First-principles data

With HSE06, we obtain for strontium replacing hafnium next to yttrium replacing zirconium (Sr_{Hf}–Y_{Zr}) in ordered Hf0.5Zr0.5O2 [Pc] (modeled as an ordered alloy) (remark: the host may rearrange around Sr_Hf–Y_Zr(0); the host may rearrange around Sr_Hf(+1)) a binding energy (positive if they attract) (Sr_Hf(+1) + Y_Zr(-1) → Sr_Hf–Y_Zr(0)) of 0.23 eV.
With HSE06, we obtain for aluminum replacing hafnium next to barium replacing hafnium (Al_{Hf}–Ba_{Hf}) in m-hafnia a binding energy (positive if they attract) (Fermi level at mid-gap) of 0.58 eV and a binding energy (positive if they attract) (Fermi level at the conduction band's bottom) of 0.58 eV.
Calculations on Hf on In's site next to a vacancy of In in InGaZnO4 [P2/m] (an ordered alloy) with PBE0 (remark: the host may rearrange around Hf_In–v_In(+1); Hf_In–v_In can rearrange into a lower defect; the host may rearrange around v_In(0)) yield a binding energy (positive if they attract) (Hf_In(+1) + v_In(0) → Hf_In–v_In(+1)) of 0.66 eV.
With r²SCAN, we obtain for silicon replacing gallium next to interstitial oxygen (Si_{Ga}–O_{i}) in monoclinic gallium(III) oxide a binding energy (positive if they attract) (Si_Ga(+1) + O_i(0) → Si_Ga–O_i(+1)) of 0.13 eV and a binding energy (positive if they attract) (Si_Ga(+1) + O_i(-2) → Si_Ga–O_i(-1)) of 1.01 eV.
Calculations on silicon replacing germanium next to a germanium vacancy (Si_{Ge}–V_{Ge}) in tetragonal germania with HSE06 (remark: Si_Ge–v_Ge can rearrange into a lower defect; v_Ge can rearrange into a lower defect) yield a binding energy (positive if they attract) (Fermi level at mid-gap) of 0.31 eV.
Calculations on gallium replacing silicon next to fluorine in an interstitial position (Ga_{Si}–F_{i}) in 4H-silicon carbide [P63mc] with HSE06 yield a binding energy (positive if they attract) (Ga_Si(-1) + F_i(+1) → Ga_Si–F_i(0)) of 0.54 eV and a binding energy (positive if they attract) (Ga_Si(-1) + F_i(-1) → Ga_Si–F_i(-2)) of -0.33 eV.
Calculations on germanium replacing aluminum next to yttrium replacing aluminum (Ge_{Al}–Y_{Al}) in aluminum nitride (AlN) with PBE0 yield a binding energy (positive if they attract) (Ge_Al(+1) + Y_Al(0) → Ge_Al–Y_Al(+1)) of 0.02 eV.
With HSE06, we obtain for Sr on Zr's site next to interstitial H in monoclinic ZrO2 [P21/c] (remark: the host may rearrange around Sr_Zr(0)) a binding energy (positive if they attract) (between neutral defects) of 4.04 eV.
Calculations on Na on Ca's site next to a vacancy of F in CaF2 [Fm-3m] with HSE06 yield a binding energy (positive if they attract) (Fermi level at the host's own trapped hole's level) of -0.06 eV, a binding energy (positive if they attract) (Fermi level at mid-gap) of 0.70 eV, a binding energy (positive if they attract) (Fermi level at the conduction band's bottom) of -0.66 eV and a binding energy (positive if they attract) (between neutral defects) of 7.16 eV.
With r²SCAN, we obtain for Al on Sn's site next to Ta on Sn's site in rutile SnO2 [P42/mnm] a binding energy (positive if they attract) (Al_Sn(-1) + Ta_Sn(+1) → Al_Sn–Ta_Sn(0)) of 0.49 eV.
With HSE06, we obtain for N on O's site next to N on O's site in MgO [Fm-3m] a binding energy (positive if they attract) (N_O(+1) + N_O(+2) → N_O–N_O(+3)) of 4.03 eV, a binding energy (positive if they attract) (N_O(+1) + N_O(+1) → N_O–N_O(+2)) of 2.80 eV, a binding energy (positive if they attract) (N_O(-1) + N_O(0) → N_O–N_O(-1)) of 0.46 eV and a binding energy (positive if they attract) (N_O(-1) + N_O(-1) → N_O–N_O(-2)) of -0.52 eV.
Calculations on N on Ge's site next to Sb on Ge's site in diamond-cubic Ge [Fd-3m] with HSE06 yield a binding energy (positive if they attract) (N_Ge(-1) + Sb_Ge(+1) → N_Ge–Sb_Ge(0)) of 1.08 eV.